bare Pt(111), ordered monolayer of the phosphonic acid C11H23O3P (R-PO(OH)2 → RPO3H* + ½ H2, R = undec-10-enyl)
functional: r2SCAN+rVV10 on rev-vdW-DF2 geometries
remark: not checked against measurements; a small difference, which magnifies errors; at one density or more, includes a rearrangement of the surface
differential reaction energy per molecule from 4.28 to 5.00 molecules/nm² (negative = favorable): -2.1 eV

bare NiAl(110), ordered monolayer of the amine C12H27N (R-NH2 → RNH2*, R = dodecyl)
functional: rev-vdW-DF2
remark: not checked against measurements; a small difference, which magnifies errors
differential reaction energy per molecule from 3.46 to 4.33 molecules/nm² (negative = favorable): -1.5 eV

clean monoclinic HfO2(001), ordered monolayer of the thiol C11H22S (R-SH → RS* + H*, R = undec-10-enyl, H* on a surface anion)
functional: r2SCAN+rVV10 on rev-vdW-DF2 geometries
remark: not checked against measurements; the surface may rebuild to a lower form; a small difference, which magnifies errors; at one density or more, includes a rearrangement of the surface
differential reaction energy per molecule from 2.53 to 3.79 molecules/nm² (negative = favorable): -2.6 eV

bare rutile GeO2(110), ordered monolayer of the sulfonic acid C18H38O3S (R-SO3H → RSO3* + H*, R = octadecyl, H* on a surface anion)
functional: rev-vdW-DF2
remark: not checked against measurements; sensitive to the slab's thickness; a small difference, which magnifies errors; at one density or more, not every molecule is bonded to the surface; at one density or more, protons moved, so the layer isn't quite the equation's product
differential reaction energy per molecule from 3.74 to 4.20 molecules/nm² (negative = favorable): -2.5 eV

bare rutile TiO2(110), ordered monolayer of the carboxylic acid C9H18O2 (R-COOH → RCOO* + H*, R = octyl, H* on a surface anion)
functional: r2SCAN+rVV10 on rev-vdW-DF2 geometries
remark: not checked against measurements; sensitive to the slab's thickness; a small difference, which magnifies errors; at one density or more, not every molecule is bonded to the surface; at one density or more, protons moved, so the layer isn't quite the equation's product
differential reaction energy per molecule from 3.49 to 5.23 molecules/nm² (negative = favorable): -1.4 eV

pristine Au(111), ordered monolayer of the carboxylic acid C7HF5O2 (R-COOH → RCOO* + ½ H2, R = pentafluorophenyl)
functional: optB88-vdW on rev-vdW-DF2 geometries
remark: not checked against measurements; without the herringbone reconstruction; a small difference, which magnifies errors
differential reaction energy per molecule from 2.75 to 3.43 molecules/nm² (negative = favorable): -0.9 eV
differential reaction energy per molecule from 3.43 to 3.92 molecules/nm² (negative = favorable): -1.2 eV

bare rutile SnO2(110), ordered monolayer of the carboxylic acid C5H10O2 (R-COOH → RCOO* + H*, R = butyl, H* on a surface anion)
functional: rev-vdW-DF2
remark: not checked against measurements; sensitive to the slab's thickness; a small difference, which magnifies errors; at one density or more, not every molecule is bonded to the surface; at one density or more, protons moved, so the layer isn't quite the equation's product
differential reaction energy per molecule from 3.11 to 4.66 molecules/nm² (negative = favorable): -1.0 eV

bare RuO2(110), ordered monolayer of the thiol C12H26S (R-SH → RS* + H*, R = dodecyl, H* on a surface anion)
functional: r2SCAN+rVV10 on rev-vdW-DF2 geometries
remark: not checked against measurements; r2SCAN+rVV10's magnetism here may be an artefact; a small difference, which magnifies errors; at one density or more, a packing that reacted further is lower, so the layer may not last; at one density or more, without spin, though the layer may be magnetic
differential reaction energy per molecule from 3.40 to 5.10 molecules/nm² (negative = favorable): -2.3 eV

bare (100) surface of TiN, ordered monolayer of the alcohol C8H18O (R-OH → RO* + ½ H2, R = octyl)
functional: rev-vdW-DF2
remark: not checked against measurements; a small difference, which magnifies errors
differential reaction energy per molecule from 3.20 to 3.74 molecules/nm² (negative = favorable): -2.4 eV
differential reaction energy per molecule from 3.74 to 4.48 molecules/nm² (negative = favorable): -1.7 eV

pristine Cu(100), ordered monolayer of the phosphonic acid C2H7O3P (R-PO(OH)2 → RPO3H* + ½ H2, R = ethyl)
functional: rev-vdW-DF2
remark: not checked against measurements; a small difference, which magnifies errors; at one density or more, a proton has passed between the heads, so the equation gives their average form
differential reaction energy per molecule from 4.51 to 5.26 molecules/nm² (negative = favorable): -1.6 eV

(0001)-oriented β-Si3N4 functionalized with OH (6.0 nm⁻²) and NH (6.0 nm⁻²), ordered monolayer of the silanetriol C11H27NO3Si (O-H* + R-Si(OH)3 → O-Si(OH)2R* + H2O, R = 11-aminoundecyl)
functional: rev-vdW-DF2
remark: not checked against measurements; the silanes aren't cross-linked; the uncoated surface has a lower, rebuilt form; a small difference, which magnifies errors
differential reaction energy per molecule from 2.00 to 4.00 molecules/nm² (negative = favorable): -1.1 eV

pristine Re(0001), ordered monolayer of the thiol C8H18S (R-SH → RS* + ½ H2, R = octyl)
functional: optB88-vdW on rev-vdW-DF2 geometries
remark: not checked against measurements; a small difference, which magnifies errors
differential reaction energy per molecule from 3.81 to 4.36 molecules/nm² (negative = favorable): -2.0 eV
differential reaction energy per molecule from 4.36 to 5.08 molecules/nm² (negative = favorable): -2.2 eV

bare β-Ga2O3(010), ordered monolayer of the alcohol C12H26O (R-OH → RO* + H*, R = dodecyl, H* on a surface anion)
functional: rev-vdW-DF2
remark: not checked against measurements; the uncoated surface has a lower, rebuilt form; a small difference, which magnifies errors; at one density or more, includes a rearrangement of the surface
differential reaction energy per molecule from 1.46 to 2.91 molecules/nm² (negative = favorable): -2.4 eV

bare (100) surface of MgO, ordered monolayer of the alcohol C8H18O (R-OH → RO* + H*, R = octyl, H* on a surface anion)
functional: rev-vdW-DF2
remark: not checked against measurements; a small difference, which magnifies errors; at one density or more, protons moved, so the layer isn't quite the equation's product
differential reaction energy per molecule from 3.25 to 3.79 molecules/nm² (negative = favorable): -1.1 eV
differential reaction energy per molecule from 3.79 to 4.55 molecules/nm² (negative = favorable): -1.9 eV

bare hexagonal La2O3(0001), ordered monolayer of the alcohol C4H10O (R-OH → RO* + H*, R = butyl, H* on a surface anion)
functional: r2SCAN+rVV10 on rev-vdW-DF2 geometries
remark: not checked against measurements; a small difference, which magnifies errors; at one density or more, includes a rearrangement of the surface
differential reaction energy per molecule from 2.99 to 3.74 molecules/nm² (negative = favorable): -1.8 eV
differential reaction energy per molecule from 3.74 to 4.99 molecules/nm² (negative = favorable): -1.6 eV

bare Ru(0001), ordered monolayer of the sulfonic acid C6H6O3S (R-SO3H → RSO3* + ½ H2, R = phenyl)
functional: BEEF-vdW on rev-vdW-DF2 geometries
remark: not checked against measurements; a small difference, which magnifies errors
differential reaction energy per molecule from 3.17 to 3.97 molecules/nm² (negative = favorable): -2.4 eV
differential reaction energy per molecule from 3.97 to 4.54 molecules/nm² (negative = favorable): -0.4 eV